First-principles data

We ran GGA-PBEsol on the band of the Si-O stretch of OH bonded to Si (mixed with the bend of OH bonded to Si; motion of the slab's own bonds; the lower in wavenumber of 2 such; one mode per cell) at the reacting site before the step O-HfCl3* + Me2NNH2 → O-HfCl2(NHNMe2)* + HCl (earlier: HfCl4 binds at O-H and loses Cl as HCl) on α-cristobalite SiO2(101) surface with 4.9 single silanol groups per nm² (1.6 nm² supercell) and found that its average length of the stretching bonds is 1.640 Å. When the band of the symmetric N-H stretch of weakly hydrogen-bonded NH2 bonded to Si (3 modes per cell) at the reacting site before the step N-H* + Mo(NtBu)2(NMe2)2 → N-Mo(NtBu)2(NMe2)* + HNMe2 on β-Si3N4(0001) with surface densities of 6.0 nm⁻² for NH2 and 6.0 nm⁻² for NH (1.5 nm² supercell) is calculated with rev-vdW-DF2, the average length of the stretching bonds is 1.021 Å. When the band of the O-H stretch of OH bonded to Ga (one mode per cell) at the reacting site before the step O-H* + TiCl4 → O-TiCl3* + HCl on amorphous InGaZnO4 with 6.9 OH/nm² (1.2 nm² supercell) is calculated with GGA-PBEsol (remark: one small patch, and a learned potential made the glass), the average length of the stretching bonds is 0.971 Å. When the band of the C-H stretch of CH bonded to two C and two Mo (the higher in wavenumber of 2 such; one mode per cell) at the reacting site after the step C5H5* → C5H4* + H* (earlier: Cp is adsorbed alone) on clean Mo(110) (1.1 nm² supercell) is calculated with GGA-PBEsol (remark: the product may have lower forms), the average length of the stretching bonds is 1.124 Å. We ran rev-vdW-DF2 on the band of the Si-Cl stretch of Cl bonded to Si (2 modes per cell) at the reacting site after the step SiH2Cl2(g) → SiH2Cl* + Cl* (at two neighbouring top atoms (bare Si and bare Si)) on otherwise H-covered Si(111) (1.2 nm² cell) (remark: the product may have lower forms) and found that its average length of the stretching bonds is 2.093 Å. When the band of the antisymmetric Hf-O stretch of O bonded to three Hf and Mo (one mode per cell) at the reacting site after the step MoCl5 → MoCl4* + Cl* on clean monoclinic HfO2(-111) surface (1.3 nm² supercell) is calculated with r²SCAN+rVV10 (remark: the product may have lower forms), the average length of the stretching bonds is 2.128 Å and the Cartesian interatomic force constant along the bond is 6.0 eV/Å².